HISS+SOC run on GaPdZr (P6₃/mmc, no. 194) finished: calculated E_g = 0.00 eV
HSE06 hybrid DFT run on Ag3Te6BrCl2 (P1), at 1.5 GPa finished: calculated E_g = 0.00 eV
HSE06 hybrid DFT run on Zn₆Pd₂Pt (C2/m, no. 12) finished: calculated E_g = 0.00 eV
DFT (PBEsol) run on PdBaS₂ (Cmcm, no. 63), (001) plane strained biaxially by -2% finished: calculated E_g = 0.32 eV